Relaxed structures from a DFT study of these cases:
- a C dangling bond (backed by three Si) with B in place of the C near the interface of Al2O3 on 4H-SiC(0001)
- a C dangling bond (backed by three Si) near the interface of Al2O3 on 4H-SiC(0001)

They can include metastable forms and reference structures, such as a clean host or a free molecule. Learned potentials proposed many of the starting structures, and made any amorphous part.

A periodic cell (Al50BC74H3O81Si75, charge +1, net moment 1 μB), relaxed in r2SCAN:
284
Lattice="11.0974 0 0 -0.4268 11.0892 0 0.2194 0.2714 24.2736" pbc="T T T"
C 8.15 0.781 0.116
C 10.312 3.025 0.203
C 7.252 3.686 0.202
C 4.263 4.417 0.17
C 6.413 6.646 0.204
C 0.45 8.231 0.184
C 8.645 8.92 0.234
C 5.563 9.611 0.172
C 0.033 0.061 0.274
C 5.145 1.488 0.309
C 3.399 7.509 0.27
C 2.577 10.471 0.275
C 2.196 2.319 0.366
C 1.299 5.213 0.36
B 9.41 5.965 0.552
Si 6.461 0.244 0.802
Si 8.579 2.499 0.792
Si 5.57 3.229 0.843
Si 4.695 6.173 0.763
Si 6.863 8.38 0.785
Si 0.455 1.808 0.884
Si 7.606 5.387 0.873
Si 1.686 7.007 0.867
Si 3.907 9.195 0.901
Si 0.883 9.898 0.885
Si 8.976 10.687 0.862
Si 3.476 1.053 0.985
Si 2.642 4.028 1.004
Si 9.943 7.775 0.97
Si 10.761 4.642 1.062
C 6.449 0.28 2.721
C 8.58 2.505 2.719
C 5.579 3.249 2.747
C 4.71 6.209 2.701
C 6.886 8.421 2.704
C 3.454 1.043 2.826
C 0.474 1.782 2.774
C 2.599 4.007 2.845
C 7.712 5.454 2.781
C 1.73 6.952 2.769
C 9.866 7.693 2.836
C 3.872 9.19 2.773
C 0.899 9.913 2.772
C 9.003 10.653 2.752
C 10.703 4.719 2.891
Si 1.744 0.541 3.427
Si 9.849 1.289 3.398
Si 6.872 2.01 3.368
Si 3.897 2.77 3.444
Si 8.974 4.215 3.43
Si 5.989 4.977 3.389
Si 3.027 5.744 3.421
Si 8.139 7.19 3.397
Si 5.167 7.931 3.359
Si 2.172 8.677 3.414
Si 10.286 9.435 3.423
Si 7.295 10.145 3.377
Si 4.328 10.894 3.417
Si 0.904 3.484 3.473
Si 0.046 6.464 3.461
C 1.744 0.542 5.309
C 9.854 1.288 5.293
C 6.867 2.016 5.273
C 3.886 2.764 5.32
C 0.898 3.494 5.339
C 8.99 4.232 5.313
C 6.003 4.983 5.284
C 3.027 5.729 5.309
C 0.041 6.458 5.332
C 8.143 7.196 5.289
C 5.162 7.935 5.267
C 2.173 8.673 5.303
C 10.284 9.426 5.304
C 7.294 10.148 5.275
C 4.311 10.893 5.3
Si 6.445 0.291 5.919
Si 3.455 1.034 5.935
Si 0.463 1.768 5.947
Si 8.563 2.51 5.933
Si 5.598 3.257 5.926
Si 2.607 4 5.948
Si 7.713 5.474 5.927
Si 4.736 6.219 5.929
Si 9.85 7.696 5.932
Si 6.864 8.427 5.92
Si 3.885 9.166 5.927
Si 0.895 9.904 5.939
Si 8.995 10.651 5.924
Si 10.702 4.729 5.951
Si 1.748 6.952 5.952
C 6.436 0.289 7.801
C 3.454 1.036 7.812
C 0.469 1.768 7.824
C 8.562 2.511 7.817
C 5.601 3.262 7.809
C 2.606 3.995 7.827
C 10.706 4.728 7.828
C 7.724 5.48 7.806
C 4.738 6.217 7.816
C 1.748 6.943 7.83
C 9.853 7.699 7.806
C 6.861 8.428 7.807
C 3.879 9.167 7.819
C 0.898 9.897 7.818
C 8.996 10.652 7.805
Si 8.13 0.783 8.446
Si 5.167 1.533 8.433
Si 10.272 2.995 8.447
Si 4.318 4.49 8.449
Si 8.566 8.926 8.446
Si 10.712 11.125 8.444
Si 2.182 2.268 8.456
Si 7.302 3.772 8.463
Si 1.319 5.217 8.467
Si 9.428 5.98 8.452
Si 6.448 6.703 8.463
Si 3.455 7.443 8.462
Si 0.462 8.17 8.459
Si 5.586 9.655 8.465
Si 2.601 10.405 8.46
C 8.109 0.777 10.339
C 5.167 1.546 10.302
C 10.261 2.982 10.326
C 4.318 4.483 10.341
C 9.445 5.996 10.321
C 6.455 6.698 10.348
C 8.562 8.933 10.322
C 10.717 11.111 10.325
C 2.188 2.274 10.363
C 7.311 3.793 10.376
C 1.318 5.2 10.369
C 3.445 7.437 10.358
C 0.472 8.158 10.351
C 5.574 9.649 10.368
C 2.6 10.417 10.362
Si 0.465 1.756 10.913
Si 8.543 2.499 10.908
Si 5.611 3.262 10.932
Si 8.986 10.651 10.918
Si 6.395 0.289 10.986
Si 3.479 1.059 10.967
Si 2.614 3.998 10.956
Si 10.68 4.724 10.953
Si 7.776 5.536 11.045
Si 4.753 6.214 10.957
Si 1.741 6.914 10.974
Si 9.846 7.718 10.97
Si 6.863 8.418 11.006
Si 3.867 9.158 10.966
Si 0.896 9.877 10.96
H 0.495 1.709 12.388
H 4.719 6.187 12.448
O 10.574 4.673 12.537
O 6.171 0.339 12.616
O 3.622 1.148 12.643
O 8.421 2.443 12.568
O 5.597 3.193 12.603
O 2.762 4.013 12.636
O 1.823 6.866 12.637
O 9.736 7.896 12.623
O 6.899 8.286 12.605
O 3.744 9.249 12.619
O 0.877 9.681 12.605
O 9.063 10.736 12.552
O 7.995 5.7 12.677
Al 4.241 10.823 13.481
Al 3.998 2.902 13.572
Al 8.104 7.432 13.567
Al 9.344 4.121 13.67
Al 1.997 8.485 13.682
Al 10.162 9.438 13.698
Al 9.559 1.054 13.757
Al 6.896 2.369 13.762
Al 2.544 5.432 13.93
O 10.316 2.632 14.14
O 10.485 11.131 14.409
O 7.954 1.033 14.61
O 5.133 1.954 14.643
O 7.728 3.776 14.601
O 8.691 8.916 14.625
O 2.705 10.151 14.604
O 3.925 4.403 14.731
O 2.869 7.095 14.732
O 0.459 8.746 14.779
O 2.038 1.709 14.875
Al 1.099 11.084 14.866
O 1.256 4.57 14.961
Al 0.699 2.823 15.055
O 9.749 5.243 15.064
O 5.147 10.458 15.135
O 7.606 6.83 15.248
Al 7.924 5.146 15.738
Al 6.678 11.179 15.777
Al 0.129 5.51 15.978
Al 3.818 9.621 16.066
Al 8.14 8.384 16.225
Al 4.731 1.389 16.252
Al 4.433 4.41 16.416
Al 2.839 7.172 16.489
O 10.954 2.4 16.636
O 0.975 6.895 16.648
Al 0.37 8.622 16.602
O 0.586 10.689 16.61
O 6.224 4.396 16.756
O 4.53 8.01 16.82
O 6.39 1.381 16.898
O 2.308 8.892 16.857
O 7.36 10.016 16.903
O 3.467 11.129 17.029
O 4.045 2.791 17.138
O 9.698 8.457 17.158
O 8.863 5.066 17.335
O 3.248 5.546 17.272
Al 0.229 0.949 17.552
O 0.327 4.715 17.636
Al 6.845 2.954 17.676
Al 10.023 3.577 17.746
O 7.293 7.447 17.733
Al 1.916 10.457 17.852
O 8.521 2.616 18.071
Al 5.625 7.782 18.197
O 1.834 1.116 18.379
Al 1.859 5.189 18.402
Al 8.647 6.481 18.378
Al 3.266 2.136 18.577
O 0.57 9.081 18.618
O 9.661 11.229 18.551
Al 7.106 10.319 18.679
O 5.534 9.484 18.891
Al 9.89 9.082 18.967
O 10.609 2.636 19.243
O 2.363 3.577 19.208
O 6.165 3.462 19.348
Al 9.141 1.469 19.391
O 2.682 10.013 19.355
O 4.587 1.198 19.475
O 5.356 6.454 19.505
O 9.816 7.255 19.45
O 7.355 0.818 19.56
O 8.181 9.317 19.61
O 1.669 6.448 19.684
Al 4.296 10.48 19.661
O 8.142 5.511 19.797
Al 1.774 8.427 19.817
Al 6.475 5.115 19.932
Al 0.996 2.851 20.107
Al 5.927 2.043 20.432
O 3.372 8.129 20.595
O 1.505 1.378 21.047
Al 9.423 6.307 20.956
Al 4.418 6.886 21.032
O 10.198 9.697 20.971
O 9.61 1.164 21.201
O 0.649 4.194 21.188
Al 1.499 5.819 21.419
Al 8.497 9.198 21.396
O 4.497 10.337 21.431
Al 11.148 0.27 21.474
O 1.361 9.092 21.506
O 4.424 2.561 21.601
O 3.411 5.473 21.597
O 8.269 7.418 21.737
O 7.203 2.346 21.784
O 6.425 5.149 21.778
O 11.011 6.842 21.785
O 5.709 7.886 21.836
Al 3.018 9.33 22.024
O 7.253 10.367 21.967
Al 2.994 1.44 22.107
O 9.226 4.744 22.1
Al 8.248 0.947 22.369
Al 7.628 3.96 22.518
Al -0.018 8.547 22.505
Al 5.737 9.601 22.474
Al 3.934 4.064 22.602
Al 6.858 6.79 22.555
Al 10.831 4.213 22.737
O 2.741 10.96 23.033
O 0.36 0.324 23.14
O 3.502 8.046 23.124
O 9.343 9.171 23.125
O 2.601 2.806 23.174
O 1.243 5.233 23.224
H 5.34 1.758 23.489

A periodic cell (Al50BC74H3O81Si75, charge +3, net moment 1 μB), relaxed in r2SCAN:
284
Lattice="11.0974 0 0 -0.4268 11.0892 0 0.2194 0.2714 24.2736" pbc="T T T"
C 8.147 0.783 0.117
C 10.303 3.021 0.19
C 7.247 3.694 0.199
C 4.258 4.422 0.167
C 6.421 6.662 0.201
C 0.453 8.217 0.172
C 8.674 8.915 0.221
C 5.561 9.621 0.171
C 0.038 0.026 0.25
C 5.14 1.493 0.306
C 2.191 2.314 0.35
C 1.291 5.207 0.348
C 3.399 7.516 0.261
C 2.57 10.475 0.263
B 9.41 5.965 0.55
Si 6.452 0.251 0.805
Si 8.569 2.507 0.79
Si 5.565 3.233 0.841
Si 4.695 6.173 0.761
Si 6.841 8.393 0.799
Si 0.442 1.813 0.868
Si 7.599 5.39 0.873
Si 1.686 6.994 0.859
Si 3.903 9.196 0.901
Si 0.886 9.872 0.89
Si 8.953 10.715 0.887
Si 3.471 1.053 0.982
Si 2.639 4.022 0.999
Si 9.956 7.77 0.98
Si 10.754 4.633 1.056
C 6.444 0.284 2.721
C 8.575 2.508 2.717
C 5.574 3.252 2.745
C 4.708 6.212 2.696
C 6.885 8.427 2.706
C 3.449 1.043 2.822
C 0.466 1.772 2.758
C 2.594 4.004 2.84
C 7.71 5.458 2.778
C 1.729 6.949 2.763
C 9.866 7.693 2.839
C 3.869 9.192 2.771
C 0.896 9.908 2.77
C 8.998 10.652 2.754
C 10.699 4.716 2.885
Si 1.74 0.538 3.421
Si 9.843 1.295 3.399
Si 6.866 2.013 3.368
Si 3.893 2.768 3.441
Si 8.97 4.215 3.429
Si 5.985 4.976 3.387
Si 3.024 5.74 3.417
Si 8.138 7.19 3.397
Si 5.16 7.931 3.359
Si 2.17 8.672 3.412
Si 10.284 9.432 3.425
Si 7.283 10.149 3.384
Si 4.322 10.895 3.416
Si 0.899 3.48 3.465
Si 0.045 6.459 3.458
C 1.739 0.542 5.304
C 9.849 1.29 5.292
C 6.862 2.018 5.272
C 3.881 2.764 5.317
C 0.892 3.492 5.332
C 8.985 4.233 5.311
C 5.999 4.984 5.28
C 3.023 5.728 5.305
C 0.038 6.457 5.329
C 8.139 7.198 5.287
C 5.157 7.935 5.265
C 2.169 8.672 5.3
C 10.279 9.428 5.303
C 7.29 10.15 5.276
C 4.306 10.894 5.298
Si 6.438 0.295 5.918
Si 3.45 1.036 5.932
Si 0.459 1.769 5.944
Si 8.557 2.513 5.932
Si 5.592 3.259 5.924
Si 2.602 4 5.945
Si 10.697 4.73 5.947
Si 7.708 5.477 5.924
Si 4.729 6.22 5.926
Si 1.744 6.952 5.949
Si 9.846 7.698 5.928
Si 6.859 8.429 5.918
Si 3.879 9.167 5.924
Si 0.891 9.906 5.937
Si 8.991 10.654 5.923
C 6.433 0.288 7.799
C 3.45 1.036 7.81
C 0.466 1.768 7.822
C 8.557 2.513 7.817
C 5.597 3.262 7.808
C 2.601 3.994 7.825
C 10.702 4.727 7.826
C 7.72 5.48 7.804
C 4.734 6.215 7.812
C 1.745 6.941 7.828
C 9.85 7.7 7.802
C 6.858 8.428 7.803
C 3.875 9.165 7.815
C 0.896 9.896 7.816
C 8.993 10.653 7.804
Si 5.16 1.536 8.435
Si 8.559 8.93 8.447
Si 10.707 11.129 8.447
Si 8.123 0.786 8.45
Si 2.177 2.271 8.459
Si 10.265 2.998 8.45
Si 7.293 3.775 8.468
Si 4.31 4.491 8.453
Si 1.312 5.219 8.471
Si 9.42 5.985 8.453
Si 6.439 6.706 8.463
Si 3.447 7.445 8.464
Si 0.457 8.173 8.46
Si 5.578 9.658 8.464
Si 2.595 10.408 8.462
C 8.107 0.777 10.339
C 5.165 1.544 10.301
C 10.259 2.979 10.327
C 4.313 4.48 10.342
C 9.439 5.999 10.319
C 6.449 6.699 10.343
C 0.47 8.156 10.347
C 8.559 8.935 10.32
C 10.718 11.111 10.324
C 2.189 2.271 10.361
C 7.305 3.795 10.377
C 1.314 5.197 10.369
C 3.443 7.433 10.356
C 5.572 9.647 10.36
C 2.599 10.414 10.359
Si 0.47 1.752 10.923
Si 8.545 2.497 10.922
Si 8.992 10.649 10.931
Si 6.4 0.28 10.996
Si 3.482 1.05 10.977
Si 5.61 3.255 10.95
Si 2.614 3.991 10.97
Si 10.68 4.716 10.96
Si 4.753 6.205 10.968
Si 1.742 6.907 10.985
Si 9.851 7.712 10.982
Si 6.868 8.414 11.014
Si 3.871 9.149 10.977
Si 0.901 9.868 10.97
Si 7.776 5.533 11.058
H 0.503 1.708 12.395
O 10.553 4.681 12.538
H 4.727 6.185 12.456
O 6.169 0.326 12.614
O 3.622 1.136 12.644
O 8.418 2.448 12.572
O 5.588 3.186 12.611
O 2.756 4.007 12.641
O 1.823 6.862 12.64
O 9.736 7.897 12.624
O 6.895 8.291 12.607
O 3.752 9.243 12.62
O 0.882 9.668 12.605
O 9.064 10.739 12.557
O 7.98 5.718 12.676
Al 4.246 10.813 13.495
Al 3.975 2.883 13.599
Al 8.1 7.44 13.58
Al 9.352 4.111 13.696
Al 1.993 8.477 13.701
Al 10.176 9.432 13.717
Al 9.569 1.047 13.775
Al 6.895 2.376 13.779
Al 2.55 5.429 13.947
O 10.331 2.628 14.136
O 10.511 11.131 14.401
O 7.959 1.035 14.61
O 5.138 1.943 14.646
O 7.734 3.78 14.604
O 8.691 8.923 14.623
O 2.707 10.153 14.603
O 3.925 4.397 14.735
O 2.872 7.094 14.735
O 0.457 8.722 14.783
O 2.068 1.739 14.852
Al 1.123 11.113 14.874
O 1.255 4.578 14.962
Al 0.711 2.833 15.059
O 9.752 5.243 15.073
O 5.154 10.45 15.135
O 7.609 6.834 15.251
Al 7.919 5.149 15.749
Al 6.683 11.176 15.775
Al 0.132 5.516 15.986
Al 3.826 9.621 16.072
Al 8.143 8.387 16.227
Al 4.743 1.392 16.262
Al 4.443 4.414 16.419
Al 2.85 7.173 16.495
O 10.969 2.398 16.633
Al 0.382 8.618 16.605
O 0.604 10.71 16.608
O 0.989 6.892 16.665
O 6.236 4.4 16.751
O 4.536 8.013 16.82
O 6.402 1.378 16.901
O 2.313 8.895 16.858
O 7.366 10.018 16.902
O 3.475 11.132 17.032
O 4.058 2.795 17.141
O 9.706 8.461 17.149
O 8.863 5.061 17.342
O 3.259 5.548 17.274
Al 0.242 0.957 17.566
O 0.331 4.712 17.638
Al 6.859 2.957 17.669
Al 10.03 3.575 17.743
O 7.302 7.45 17.733
Al 1.924 10.463 17.854
O 8.533 2.607 18.066
Al 5.633 7.785 18.192
O 1.844 1.123 18.401
Al 1.864 5.193 18.395
Al 8.652 6.479 18.378
Al 3.277 2.146 18.579
O 0.572 9.089 18.615
O 9.683 11.22 18.567
Al 7.101 10.328 18.67
Al 9.889 9.085 18.941
O 5.537 9.486 18.897
O 10.62 2.624 19.238
O 2.374 3.583 19.215
O 6.18 3.463 19.343
Al 9.151 1.467 19.388
O 9.816 7.265 19.448
O 2.687 10.012 19.356
O 4.592 1.203 19.483
O 5.363 6.455 19.498
O 7.361 0.822 19.568
O 8.184 9.329 19.596
O 1.673 6.453 19.679
Al 4.299 10.486 19.658
O 8.146 5.52 19.806
Al 1.78 8.425 19.803
Al 6.48 5.116 19.923
Al 1.006 2.845 20.102
Al 5.948 2.042 20.419
O 3.373 8.129 20.598
Al 9.427 6.314 20.95
Al 4.423 6.883 21.013
O 10.191 9.677 21.002
O 1.5 1.376 21.078
O 9.62 1.159 21.204
O 0.651 4.192 21.181
Al 11.155 0.258 21.446
Al 1.504 5.816 21.404
Al 8.478 9.202 21.365
O 4.487 10.349 21.439
O 1.363 9.104 21.494
O 4.44 2.569 21.602
O 3.413 5.479 21.596
O 8.281 7.433 21.747
O 7.211 2.349 21.787
O 6.423 5.155 21.777
O 11.016 6.839 21.784
O 5.706 7.89 21.836
Al 3.019 9.329 22.008
O 7.251 10.368 21.969
Al 3.025 1.445 22.09
O 9.224 4.755 22.105
Al 8.25 0.949 22.358
Al 7.628 3.966 22.509
Al 6.86 6.796 22.544
Al -0.013 8.548 22.475
Al 5.732 9.604 22.466
Al 3.944 4.072 22.59
Al 10.828 4.216 22.72
O 2.716 10.964 23.038
O 3.501 8.059 23.128
O -0.142 11.295 23.146
O 2.61 2.802 23.17
O 1.242 5.228 23.221
O 9.313 9.168 23.152
H 5.34 1.763 23.486

A periodic cell (Al50BC74H3O81Si75, charge +4), relaxed in r2SCAN:
284
Lattice="11.0974 0 0 -0.4268 11.0892 0 0.2194 0.2714 24.2736" pbc="T T T"
C 8.142 0.769 0.114
C 0.018 0.034 0.246
C 10.294 3.036 0.193
C 7.243 3.686 0.195
C 4.254 4.423 0.164
C 6.409 6.651 0.195
C 0.453 8.233 0.169
C 8.66 8.88 0.208
C 5.56 9.616 0.167
C 5.139 1.493 0.303
C 2.187 2.321 0.347
C 1.284 5.215 0.335
C 3.4 7.52 0.259
C 2.575 10.479 0.261
B 9.389 5.986 0.553
Si 6.45 0.246 0.8
Si 8.567 2.5 0.792
Si 5.562 3.23 0.838
Si 4.691 6.172 0.756
Si 6.84 8.384 0.788
Si 0.449 1.824 0.876
Si 7.59 5.383 0.872
Si 1.696 7.008 0.859
Si 3.907 9.202 0.897
Si 0.898 9.897 0.885
Si 8.966 10.716 0.893
Si 3.474 1.057 0.981
Si 2.643 4.026 1
Si 9.982 7.785 0.992
Si 10.764 4.641 1.063
C 6.442 0.284 2.719
C 8.572 2.507 2.716
C 5.571 3.253 2.743
C 4.704 6.212 2.695
C 6.883 8.425 2.701
C 3.447 1.046 2.821
C 0.464 1.777 2.762
C 2.589 4.008 2.839
C 7.706 5.457 2.777
C 1.726 6.952 2.761
C 9.866 7.696 2.841
C 3.867 9.194 2.769
C 0.893 9.914 2.767
C 8.996 10.652 2.758
C 10.694 4.723 2.885
Si 1.741 0.543 3.423
Si 9.841 1.296 3.4
Si 6.863 2.013 3.365
Si 3.892 2.771 3.44
Si 8.965 4.216 3.428
Si 5.981 4.978 3.384
Si 3.024 5.744 3.416
Si 8.133 7.191 3.392
Si 5.159 7.932 3.354
Si 2.17 8.678 3.408
Si 10.285 9.438 3.426
Si 7.281 10.147 3.379
Si 4.321 10.897 3.413
Si 0.899 3.484 3.467
Si 0.046 6.464 3.461
C 1.736 0.545 5.305
C 9.846 1.293 5.292
C 6.859 2.021 5.271
C 3.878 2.768 5.317
C 0.889 3.496 5.334
C 8.982 4.235 5.311
C 5.996 4.986 5.28
C 3.02 5.731 5.305
C 0.035 6.46 5.331
C 8.137 7.2 5.285
C 5.155 7.937 5.262
C 2.166 8.675 5.298
C 10.277 9.43 5.304
C 7.287 10.151 5.274
C 4.303 10.897 5.297
Si 6.435 0.297 5.914
Si 3.447 1.039 5.93
Si 0.455 1.772 5.944
Si 8.553 2.516 5.931
Si 5.589 3.261 5.922
Si 2.598 4.004 5.944
Si 10.693 4.733 5.947
Si 7.703 5.479 5.921
Si 4.726 6.222 5.923
Si 1.741 6.956 5.947
Si 9.842 7.701 5.926
Si 6.855 8.431 5.913
Si 3.876 9.17 5.92
Si 0.889 9.909 5.935
Si 8.987 10.657 5.921
C 6.431 0.29 7.797
C 3.448 1.037 7.809
C 0.464 1.77 7.823
C 8.554 2.515 7.817
C 5.594 3.264 7.807
C 2.598 3.996 7.825
C 10.699 4.729 7.827
C 7.716 5.481 7.803
C 4.731 6.216 7.811
C 1.742 6.942 7.828
C 9.847 7.702 7.801
C 6.856 8.429 7.801
C 3.873 9.165 7.812
C 0.893 9.897 7.815
C 8.992 10.655 7.804
Si 5.155 1.54 8.436
Si 8.555 8.935 8.448
Si 10.704 11.132 8.449
Si 8.119 0.79 8.451
Si 2.173 2.274 8.461
Si 10.261 3.001 8.452
Si 7.287 3.777 8.471
Si 4.305 4.493 8.456
Si 1.308 5.222 8.473
Si 9.414 5.989 8.453
Si 6.432 6.71 8.462
Si 3.443 7.447 8.465
Si 0.453 8.177 8.46
Si 5.573 9.662 8.462
Si 2.592 10.41 8.462
C 8.105 0.778 10.338
C 5.164 1.543 10.3
C 10.258 2.977 10.328
C 4.31 4.479 10.344
C 9.435 6.001 10.318
C 6.445 6.7 10.34
C 0.469 8.155 10.345
C 8.558 8.936 10.319
C 10.72 11.11 10.325
C 2.19 2.27 10.361
C 7.301 3.797 10.379
C 1.311 5.195 10.37
C 3.442 7.431 10.355
C 5.571 9.646 10.355
C 2.599 10.412 10.356
Si 0.474 1.748 10.93
Si 8.545 2.495 10.93
Si 8.996 10.648 10.939
Si 6.404 0.276 11.002
Si 3.484 1.044 10.983
Si 5.609 3.251 10.964
Si 2.615 3.986 10.979
Si 10.68 4.712 10.964
Si 4.754 6.201 10.976
Si 1.743 6.903 10.993
Si 9.855 7.708 10.99
Si 6.872 8.411 11.019
Si 3.874 9.143 10.984
Si 0.905 9.862 10.977
Si 7.776 5.532 11.065
H 0.51 1.708 12.4
O 10.537 4.686 12.539
H 4.732 6.184 12.463
O 6.17 0.319 12.614
O 3.62 1.125 12.644
O 8.414 2.452 12.574
O 5.578 3.177 12.619
O 2.75 4.002 12.645
O 1.822 6.86 12.642
O 9.735 7.897 12.626
O 6.892 8.294 12.609
O 3.76 9.241 12.62
O 0.886 9.658 12.607
O 9.063 10.741 12.56
O 7.969 5.73 12.677
Al 4.251 10.808 13.506
Al 3.947 2.861 13.622
Al 8.097 7.444 13.589
Al 9.354 4.103 13.711
Al 1.991 8.471 13.715
Al 10.185 9.426 13.731
Al 9.575 1.041 13.787
Al 6.891 2.377 13.79
Al 2.555 5.425 13.96
O 10.339 2.623 14.131
O 10.529 11.13 14.394
O 7.961 1.033 14.611
O 5.134 1.924 14.646
O 7.734 3.78 14.607
O 8.692 8.926 14.624
O 2.71 10.154 14.602
O 3.923 4.388 14.741
O 2.875 7.091 14.736
O 2.089 1.761 14.828
O 0.457 8.706 14.787
Al 1.139 11.131 14.879
O 1.252 4.583 14.961
Al 0.717 2.84 15.059
O 9.752 5.24 15.077
O 5.164 10.435 15.132
O 7.61 6.834 15.253
Al 7.914 5.149 15.756
Al 6.687 11.17 15.775
Al 0.132 5.519 15.991
Al 3.834 9.616 16.076
Al 8.146 8.386 16.232
Al 4.751 1.392 16.273
Al 4.448 4.415 16.424
Al 2.856 7.172 16.499
O 10.977 2.395 16.625
Al 0.39 8.614 16.612
O 0.616 10.723 16.605
O 0.997 6.888 16.674
O 6.243 4.399 16.75
O 4.54 8.009 16.82
O 6.411 1.376 16.9
O 2.317 8.896 16.855
O 7.372 10.015 16.904
O 3.483 11.129 17.03
O 4.066 2.795 17.145
O 9.712 8.457 17.147
O 8.866 5.059 17.345
O 3.265 5.547 17.274
Al 0.249 0.964 17.576
O 0.333 4.708 17.637
Al 6.866 2.954 17.669
Al 10.035 3.572 17.739
O 7.307 7.448 17.734
Al 1.931 10.468 17.852
O 8.54 2.602 18.064
Al 5.638 7.782 18.191
O 1.854 1.127 18.403
Al 1.866 5.196 18.391
Al 8.658 6.479 18.38
Al 3.285 2.152 18.585
O 0.574 9.092 18.61
O 9.691 11.21 18.569
Al 7.101 10.325 18.67
Al 9.89 9.089 18.933
O 5.539 9.482 18.895
O 10.633 2.609 19.225
O 2.379 3.588 19.216
O 6.186 3.459 19.341
Al 9.154 1.461 19.383
O 2.691 10.011 19.354
O 4.597 1.202 19.482
O 5.365 6.451 19.493
O 9.819 7.268 19.452
O 7.364 0.818 19.568
O 8.187 9.326 19.594
O 1.673 6.455 19.675
Al 4.303 10.485 19.654
O 8.149 5.52 19.808
Al 1.783 8.427 19.798
Al 6.483 5.112 19.917
Al 1.012 2.844 20.096
Al 5.952 2.037 20.416
O 3.372 8.127 20.598
Al 9.428 6.311 20.948
Al 4.424 6.88 21.002
O 10.19 9.674 21.017
O 1.501 1.376 21.076
O 9.619 1.163 21.196
O 0.652 4.191 21.177
Al 11.153 0.262 21.443
Al 1.508 5.816 21.393
Al 8.475 9.192 21.359
O 4.491 10.348 21.435
O 1.365 9.108 21.491
O 4.438 2.568 21.601
O 3.411 5.48 21.594
O 7.209 2.342 21.789
O 6.419 5.147 21.774
O 11.019 6.834 21.792
O 8.283 7.425 21.753
O 5.705 7.884 21.832
Al 3.021 9.33 22.001
O 7.256 10.359 21.97
Al 3.024 1.444 22.086
O 9.222 4.751 22.106
Al 8.251 0.942 22.348
Al 7.625 3.96 22.501
Al 6.855 6.786 22.537
Al -0.014 8.552 22.461
Al 5.732 9.599 22.46
Al 3.945 4.071 22.581
Al 10.826 4.213 22.709
O 2.72 10.965 23.036
O 3.501 8.066 23.129
O -0.163 11.33 23.143
O 2.607 2.801 23.172
O 1.246 5.222 23.22
O 9.31 9.156 23.158
H 5.337 1.762 23.483
